First-principles data

| Compound | Space group | Functional | Permittivity at 633 nm (ε1) | Permittivity at 633 nm (ε2) |
|---|---|---|---|---|
| In4SnBi4 | I4/m | r2SCAN+rVV10 | -31 | 28 |
| vanadium gallium carbide (V3GaC) | Cmcm | r2SCAN | 1.7 | 22 |
| CaRuB4 | Cmmm | r2SCAN | 8.1 | 16 |
| Y4Mg intermetallic | R-3m | r2SCAN | -4.7 | 19 |
| CoPd5As | P4/mmm | r2SCAN | -3.4 | 25 |
| Hf2Pd3Hg intermetallic | P4mm | r2SCAN | 10 | 13 |
| Y8Ge3PS4 | R-3m | r2SCAN | 5.3 | 9.7 |
| Sc3AuN | Pm-3m | r2SCAN | 11 | 13 |
| scandium manganese antimonide (Sc6MnSb2) | P-62m | r2SCAN | 1.8 | 14 |
| magnesium cobalt silicide (MgCoSi3) | Cmmm | r2SCAN | 1.8 | 15 |
| SrYPt2 intermetallic | P4/mmm | r2SCAN | -2.5 | 15 |
| Y2Cu3Ag intermetallic | P4mm | r2SCAN | 3.5 | 17 |
| yttrium cobalt germanide (YCo3Ge2) | P6/mmm | r2SCAN | -0.62 | 14 |
| Sc8P3S4 | C2/m | r2SCAN | 0.14 | 6.1 |
| ScPd | Pm-3m | r2SCAN | -5.1 | 5.3 |
| Zn6GaAl5 intermetallic | Cmmm | r2SCAN | -20 | 32 |